Calculated properties

When a neutral interstitial argon atom in La2AuGe (P21/m) (32-atom simulation cell, with respect to the elemental phases) is calculated with HSE06 (remark: doubtful: it includes the strain energy of another functional's geometry), the ΔEf is 3.48 eV.
When a neutral copper-on-silicon antisite defect in SrCuGaSi2 (I-4m2) (25-atom simulation cell, with respect to the elemental phases) is calculated with HSE06 (remark: doubtful: it includes the strain energy of another functional's geometry), the ΔEf is -0.12 eV.
We ran mBEEF on a neutral Zr vacancy (6-fold site) in Zr3Pd4Ge2Si2 (C2/m) (33-atom cell, from the pure elements) (remark: doubtful: it includes the strain energy of another functional's geometry) and found that its ΔEf is 3.08 eV.
When a neutral palladium monovacancy in Pd3In (P63/mmc) (supercell size: 24 atoms, chemical potential limit: Pd-rich) is calculated with HSE06 (remark: doubtful: it includes the strain energy of another functional's geometry), the ΔEf is 1.24 eV.
We ran r2SCAN on a neutral calcium-on-iridium antisite defect in CaIrCoSi2 (I-4m2) (25-atom simulation cell, with respect to the elemental phases) and found that its ΔEf is 4.98 eV.
When a neutral aluminum monovacancy in ScAl2 (Cmmm) (supercell size: 72 atoms, chemical potential limit: Al-rich) is calculated with PBEsol (remark: doubtful), the ΔEf is 1.52 eV.
When a neutral interstitial hydrogen atom in Hf5Al11 (P4mm) (supercell size: 32 atoms, chemical potential limit: Hf-rich) is calculated with r2SCAN, the ΔEf is 0.20 eV.
We ran LDA on a neutral indium monovacancy (next to 3 As and 1 Sb) in InAlAsSb (Cm) (32-atom simulation cell, with respect to the elemental phases) (remark: doubtful: it includes the strain energy of another functional's geometry) and found that its ΔEf is 3.18 eV.
We ran MACE-MPA-0 (machine-learned potential) on a neutral interstitial oxygen atom in Pt3Pd3GeSi2 (P3) (27-atom simulation cell, with respect to the elemental phases) and found that its ΔEf is -0.12 eV.
When a neutral In-on-Sc antisite (site 1 of 2) in Y3Sc2In2N7 (R3m) (42-atom cell, from the pure elements) is calculated with HSE06 (remark: doubtful: it includes the strain energy of another functional's geometry), the ΔEf is 4.52 eV.
We ran HSE06 on a neutral phosphorus-on-iron antisite defect (11-fold site) in ZrFe6P4 (P-6m2) (33-atom simulation cell, with respect to the elemental phases) (remark: doubtful: it includes the strain energy of another functional's geometry) and found that its ΔEf is 1.26 eV.
When a neutral Sb vacancy (8-fold site) in La3ZrSb5 (P63/mcm) (36-atom cell, from the pure elements) is calculated with HSE06 (remark: doubtful: it includes the strain energy of another functional's geometry), the ΔEf is 1.48 eV.